crystal  case  theory  remark  change in vacuum level on adsorption (after minus before) [eV]
amorphous SiO2 with 4.1 Si-CH3 groups/nm²  intact adsorbed Si(OEt)4, at a coverage of 0.69/nm²  r²SCAN on r²SCAN+rVV10 geometries  one small patch, and a learned potential made the glass  -0.01